TiRuSi in Pnma (-1.5% biaxial strain in the (001) plane) was studied in r²SCAN+SOC, where its electronic DOS in a window of about ±0.4 eV centered on the Fermi energy equals 0.458 states/eV per atom. Within rSCAN, CoAg2Cu3Sn6 in P3m1 is found to have an electronic DOS in a window of about ±0.4 eV centered on the Fermi energy of 0.408 states/eV per atom. HgCuAgGeSe4 in Ama2 (uniaxial [100] strain of +1.2%) was studied in DFT-r2SCAN, where its electronic DOS in a window of about ±0.4 eV centered on the Fermi energy equals 0.404 states/eV per atom, its strain-induced change in total energy equals 0.415 meV/atom and its longitudinal stress in uniaxial tension (+) or compression (−) equals 0.471 GPa. Within DFT-PBEsol, silver bismuth telluride in R-3m (initial structure: R-3m) is found to have an electronic DOS in a window of about ±0.4 eV centered on the Fermi energy of 0.246 states/eV per atom and an energy relative to the R3m phase of -178.5 meV/atom.